regular Si-Si bond with added NH near the interface of Si4O5N2 on Si(001), 0.1 Å into the a-Si4O5N2 from interface 2 | HSE06 (remark: one site in one model; the passivant doesn't stay bonded at the defect; the defect moves or rebonds away from this site) | net spin polarization N↑ − N↓ in charge state 0 0.00 μB